Simulation summary

| formula | symmetry | case | method | remark | result |
|---|---|---|---|---|---|
| hexagonal ordered Hf$_{0.5}$Ti$_{0.5}$N | P-6m2, no. 187 | -2% equibiaxial strain in (10-10) | PBE | - | density of states within about 0.2 eV of the Fermi level 0.615 states/eV per atom; spin polarisation near the Fermi level 13.51 %; largest spin moment on one atom 0.406 μB |
| tetragonal ordered AlAs$_{0.5}$P$_{0.5}$ | P-4m2, no. 115 | ε_[001] = -1.5%, uniaxial | PBE+D3(BJ) | - | static dielectric constant 10.7 |
| orthorhombic Al1 Ga1 O3 | Pnma, no. 62 | - | PBEsol | - | mean electron effective mass 0.28 m_e |
| TaRhCo2 | P4/mmm | - | SevenNet-0 (machine-learned potential) | without LO-TO splitting | highest zone-center phonon frequency 224 cm-1 |
| trigonal Bi2 O6 Sr1 | P-31m, no. 162 | - | PBEsol | - | hole mass (harmonic mean over directions) 3.667 m_e |
| orthorhombic In3 Na5 O4 | Pmm2, no. 25 | ε_[010] = +0.5%, uniaxial | r2SCAN | - | longest distance from In to its first shell of neighbours 2.268 Å |
| trigonal ordered Hg$_{0.5}$Zn$_{0.5}$S$_{0.75}$Se$_{0.25}$ | P3m1, no. 156 | - | HSE06 | - | calculated band gap 1.22 eV |
| tetragonal Co4 Fe5 Pd1 | P4/m, no. 83 | ε_[110] = -0.8%, uniaxial | PET-OMat-S (machine-learned potential) | - | volume 12.0 Å³/atom |
| rhombohedral Al2 La1 O6 Y1 | R32, no. 155 | ε_[0001] = +1.2%, uniaxial | PBEsol | - | calculated smallest direct gap 4.625 eV |
| Ga4Al3As6Sb | I-4m2 | - | PBE+D3 | - | hole mass (harmonic mean over directions) 0.120 m_e |
| trigonal Ag1 Au2 Sn3 | P-3m1, no. 164 | - | PBEsol | without LO-TO splitting | highest zone-center phonon frequency 178 cm-1 |
| Ta3NbIr8 | P3m1 | - | PBEsol | - | volume 15.7 Å³/atom |